formula & symmetry & system & theory & remark & result & experiment \\
\hline
InGeS3 & - & neutral vacancy on the In sublattice in a sheet, 30-atom cell & LDA & doubtful & E_vac − EF 5.38 eV & - \\
ordered MgSn0.5Ge0.5N2 & #31 & In-on-Sn substitution, 1 in 4 & BEEF-vdW & - & net spin magnetic moment per cell 0.999 μB; maximum local spin moment 0.142 μB & - \\
MoW2Nb2 & #42 & (010) slab, 4.5 Å film & r2SCAN+rVV10 & - & calculated E_gap 0.00 eV & - \\
ordered In0.5Al0.5As0.5Sb0.5 & #59 & neutral Al antisite on the Sb site, 32-atom cell, from the pure elements & MS-PBEl & doubtful: it includes the strain energy of another functional's geometry & formation energy 0.21 eV & - \\
In3Rh2 & #164 & (0001) slab, 16.4 Å film & HSEsol & - & E_vac − EF 4.33 eV & - \\
CuNb2 & #140 & (101) slab, 9.5 Å film & r2SCAN+SOC & - & N(E) within ~0.2 eV of EF 1.077 states/eV per atom & - \\
WNb2HfC3 & #160 & Mo-on-Nb substitution (3-fold site), 1 in 14 & PBEsol & - & energy of substitution 0.34 eV & - \\
scheelite VHoO4 & - & (001) slab, 11.1 Å film & HSE12s & - & ionization potential (IP) 8.64 eV & - \\
PdCo3Fe4 & #141 & (110) slab, 4.1 Å film & PBEsol & - & surface energy per unit area 2.25 J/m² & - \\
2H-NiBaO3 & - & (11-20) slab, 5.6 Å film & optB88-vdW & - & ionization potential (IP) 4.27 eV & - \\
β-cristobalite SiO2 & #122 & - & HSE06 & - & E_form -2.98 eV/atom & SiO2 (cristobalite): formation enthalpy -909.5 kJ/mol (298 K, marked uncertain) \\
Ni2Co3Fe2 & #12 & (100) slab, 3.8 Å film & r2SCAN & - & mean nearest-neighbour distance 2.349 Å; height difference between the highest and lowest nuclei in the film 2.842 Å; shortest interatomic distance 2.333 Å & - \\
Au2MgBa & #166 & (11-20) slab, 14.1 Å film & BEEF-vdW & - & N(E) within ~0.2 eV of EF 0.529 states/eV per atom & - \\
Ca2C2At & C2/c & - & HSE06 & doubtful: it includes the strain energy of another functional's geometry & E_form -0.60 eV/atom & - \\
V3Mo4 & I4/mmm & (100) surface, 7.6 Å film & r2SCAN & - & E_vac − EF 3.89 eV & - \\
Ni8Cu3 & C2/m & - & PBEsol+DMFT & - & calculated E_gap 0.00 eV & - \\